Calculated properties

Compound & Symmetry & Theory & Result \\
\hline
AgSiBS4 & I-4 & DFT-HSE06 & calculated energy band gap 3.45 eV \\
Ta9H7 & Imm2 & DFT-r2SCAN & formation enthalpy -0.20 eV per atom \\